Computed values

compound & case & functional & remark & ¹⁷O quadrupole coupling constant (C_Q) [MHz] \\
\hline
InGaZnO4 (amorphous, low density, 4.75 g/cm³) & O atom (bonded to 2 Ga and 1 Zn at 1.85 to 2.04 Å), undefected host, quenched structure no. 1 & LAK on r²SCAN geometries & such values missed their lab check; a learned potential made the glass & 4.01 \\